Within r2SCAN ΔSCF on r2SCAN+rVV10 geometries, a surface O atom (bonded to 3 Hf, and to Ta of the adsorbate; 1.3 Å below the adsorbate-free surface's top heavy atom) beside the adsorbed product of the step O-Ta(NtBu)(NEt2)2* + H2O → O-Ta(NtBu)(NEt2)(OH)* + HNEt2 (earlier: Ta(NtBu)(NEt2)3 binds at O-H and loses NEt2 as HNEt2) on hydroxylated monoclinic HfO2(-111) surface (2.3 terminal OH/nm², 2.3 bridging OH/nm²) (surface coverage 0.76 nm⁻²) (remark: its lab check passed, but had no case like this; the product may have lower forms) is found to have a BE(O 1s) relative to E_vac of the surface prior to adsorption (single-line experimental calibration) of 535.48 eV, an O 1s CLS relative to the substrate component of 0.27 eV, an initial-state part of BE(O 1s) − BE(substrate O 1s) of 0.27 eV and a final-state term of ΔEB(O 1s) relative to the substrate peak of 0.00 eV. An O atom (in C3H9O4Si; bonded to 2 O) of the adsorbed product of the step O-SiHMe(OEt)* + O3 → O-SiMe(OEt)(OOOH)* (earlier: SiHMe(OEt)2 binds at O-H and loses OEt as EtOH) on low-cristobalite SiO2 (101) facet terminated by single silanols at 4.9/nm² (surface coverage 0.61 nm⁻²) was studied in r2SCAN ΔSCF on r2SCAN+rVV10 geometries (remark: its lab check passed, but had no case like this; the product may have lower forms; less sure, as electrons probably drifted into a level that the hole pulls down), where its BE(O 1s) relative to E_vac of the surface prior to adsorption (single-line experimental calibration) equals 541.10 eV, its O 1s CLS relative to the substrate component equals 3.12 eV and its final-state term of ΔEB(O 1s) relative to the substrate peak equals -0.29 eV. Within r2SCAN ΔSCF on r2SCAN+rVV10 geometries, a surface O atom (bonded to 3 Al; 2.8 Å below the adsorbate-free surface's top heavy atom) beside intact adsorbed pyridine on bare non-crystalline Al2O3 (surface coverage 0.90 nm⁻²) (remark: one small patch, and a learned potential made the glass; a bond of the surface opens) is found to have a BE(O 1s) relative to E_vac of the surface prior to adsorption (single-line experimental calibration) of 536.41 eV, an O 1s CLS relative to the substrate component of -0.46 eV, an initial-state part of BE(O 1s) − BE(substrate O 1s) of -0.41 eV and a final-state term of ΔEB(O 1s) relative to the substrate peak of -0.05 eV.